Computed values

Within DFT (LDA), C$_{2}$H$_{6}$N$_{10}$O$_{2}$ (P$\bar{1}$, triclinic) (external pressure of 1.5 GPa) is found to have a calculated band gap of 3.2 eV. PbHgF$_{6}$ (R$\bar{3}$, rhombohedral) was studied in DFT-HSE06 (remark: doubtful: it relaxed to a cell whose proportions differ from the given one's by over 8%), where its calculated band gap equals 3.0 eV. Within TPSS, Ta2Se3 (P21/m) (+1.5% uniaxial strain along [100]) is found to have a calculated band gap of 0.0 eV. TiTa$_{2}$Si$_{3}$C$_{6}$ (P3m1, trigonal) (under biaxial strain of +1% in the (11$\bar{2}$0) plane) was studied in DFT-HSE06, where its calculated band gap equals 0.0 eV.